Calculated properties

Calculations on the reaction O-H* + Ru(EtCp)(NC4H4) → O-Ru(NC4H4)* + EtCpH (Ru(EtCp)(NC4H4) = (ethylcyclopentadienyl)(pyrrolyl)ruthenium) on hydroxylated m-ZrO2(-111), bridging OH coverage 4.5 nm⁻² (1.33 nm² surface unit cell) with r2SCAN+rVV10 (remark: this method missed its lab check on barriers; a higher saddle may lie on the way) yield an activation energy from the adsorbed state of 2.06 eV and an apparent activation energy relative to the separated reactants of 0.39 eV. Calculations on the homogeneous gas reaction in which MoOCl3 and AlH(CH3)2 swap ligands to yield MoH(O)Cl2 and Al(CH3)2Cl with collision theory for hard spheres 5 Å across (remark: not checked against measurements; no saddle was found, and the real rate may be far lower) yield an upper bound on log10 k_HPL at 100 °C (k in cm³/molecule/s) of -9.5, an upper bound on log10 k_HPL at 200 °C (k in cm³/molecule/s) of -9.4, an upper bound on log10 k_HPL at 300 °C (k in cm³/molecule/s) of -9.4 and an upper bound on log10 k_HPL at 400 °C (k in cm³/molecule/s) of -9.4. Calculations on SiH2N(C(CH3)(NCH3))(CH3) adsorbed on Si-terminated IrSi(011) (axes b < a < c) with optB88-vdW//rev-vdW-DF2 (remark: the same calculation in rev-vdW-DF2 missed its lab check) yield a formation energy referenced to gas-phase CH4, NH3, SiH4 and H2 of 1.20 eV. With optB88-vdW//r2SCAN+rVV10, we obtain for the reaction HfCl4 → HfCl3* + Cl* at a full inhibitor layer of butylamine (bound by BuNH2 → C4H10N* + ½ H2; 2.5 per nm²), less one molecule per cell, on bare Ru(0001) (1.57 nm² cell) (remark: not checked against measurements) an apparent activation energy relative to the separated reactants of -2.49 eV, an activation energy from the adsorbed state of 0.18 eV, an increase in TS energy caused by the inhibitor, relative to the uninhibited surface, each at its best site of -0.24 eV and a reaction energy before product desorption, relative to the separated reactants of -2.55 eV. With HSE06, we obtain for the complex formed by Al replacing Ga and F at an interstitial site (Al_Ga–F_i) in InGaZnO4 in P2/m, no. 10 (Ga and Zn ordered in rows, charge 0, spin 1/2, about C1 symmetry, nucleus: Zn with 5 O at 1.96 to 2.20 Å, 2.2 Å from the atom with the most spin) (remark: the isotropic part lacks core polarization) a ⁶⁷Zn Fermi contact parameter a of -20.6 MHz and a ⁶⁷Zn dipolar hyperfine coupling T (A∥ = a_iso + 2T) of 1.14 MHz. With rev-vdW-DF2, we obtain for O2 adsorbed on Si-terminated ZrSi2(021) (axes c < a < b) (remark: some starts fell apart, so it may be short-lived) a minimum adsorbate–surface O–Si distance of 1.70 Å, a minimum adsorbate–surface O–Zr distance of 2.03 Å and an O-O bond length of the adsorbed species of 1.46 Å. Calculations on an O atom (bonded to C and Ti; accepting an H bond from N; one of 4 alike) of intact adsorbed Ti(OiPr)4 on Si3N4(0001) (β phase, NH2: 6.0 nm⁻², NH: 6.0 nm⁻²) (areal coverage of 0.67 per square nanometer) with PBEsol ΔSCF on r2SCAN+rVV10 geometries (remark: its lab check passed, but had no case like this) yield an O 1s core-electron binding energy (CEBE) from the adsorbate-free substrate's vacuum level on a scale anchored to one measured line of 534.96 eV. Calculations on TiO2 (anatase, 8 f.u.) with Ba on 1 of the Ti sites and 2 H in interstitial positions (stress-free Cm structure, most stable atomic arrangement found) with HSE06 on r2SCAN+rVV10 geometries (remark: not checked against measurements) yield a computed band gap of 3.4 eV. Calculations on tetragonal (P42/nmc) ZrO2 with Si on 3.12% of the cation sites and uncompensated vacancies on 1.56% of the O sites (stress-free, one quasi-random Zr31SiO63 cell) with r2SCAN+rVV10 yield an effective CN of Si of 4.0, an average length of bonds to Si of 1.675 Å, an effective CN of Zr of 6.6, an average length of bonds to Zr of 2.152 Å, an effective CN of O of 3.2 and an average length of bonds to O of 2.120 Å. With ωB97X-D3(BJ), we obtain for gaseous InBr3(thf)⁺ (doublet, cation of: tribromo(tetrahydrofuran)indium) a maximum Hirshfeld spin population on a single Br atom of 0.50 and a Hirshfeld spin population on the tetrahydrofuran ligand of 0.00. With PBE0-D3(BJ)//ωB97X-D3(BJ), we obtain for electron-impact ion-pair formation from gas-phase ZnCl(OSiH3) yielding ZnCl⁻ and rearranged SiH3O⁺ (remark: not checked against measurements) a thermochemical reaction threshold ΔE(0 K) of 8.40 eV. Calculations on a Si vacancy defect (Vac_Si) in alpha-quartz SiO2 in P3221, no. 154 (M_tot = 0 μ_B at q = 0, M_tot = 1 μ_B at q = -1, metastable state at q = 0) with r2SCAN (remark: may be a broken-symmetry spin state; one charge is never the lowest (negative U); such values missed their lab check) yield a photoluminescence linewidth at 0 K for recombination of a conduction-band electron with the defect in charge state 0 of 0.52 eV and an emission linewidth at 0 K for hole capture by the -1 charge state of 0.52 eV. Calculations on β-Ga2O3 (C2/m) with F on 5.56% of the O sites (3.2×10²¹ cm⁻³) (periodic array of neutral dopants, site beside 3 Ga (1 of them tetrahedral), at the undoped r2SCAN lattice, site symmetry m, no spin-orbit coupling) with TASK on r2SCAN geometries (remark: not checked against measurements; another form is close in energy, and other methods may prefer it) yield a Fermi energy measured from the bottom of the conduction band in the dopant-free host with as many added electrons and a uniform neutralizing background of 1.837 eV. Calculations on an N vacancy near the interface of Al2O3 on GaN(0001) (1.5 Å into the GaN from interface 1, the Ga face, (0001), of GaN against Al2O3) with r2SCAN (remark: one site in one model; a metastable level in HSE06; the same calculation in HSE06 missed its lab check) yield a (0/-1) charge transition level above the VBM of GaN of 2.16 eV. Calculations on rutile TiO2 with 2 Al for Ti and 1 O vacancy in 8 formula units (lowest arrangement found, (110) film strained 50% of the way to the lattice of RuO2, space group Cm) with DD-PBE0 on r2SCAN+rVV10 geometries (remark: not checked against measurements) yield a computed band gap of 3.8 eV. With rev-vdW-DF2, we obtain for surface decomposition of AlH(CH3)I* to Al(CH3)I* + H* on the Al termination of Al3Ta(110) (remark: this method puts whole depositions too far uphill) a ΔE_rxn (species adsorbed separately) of 0.63 eV.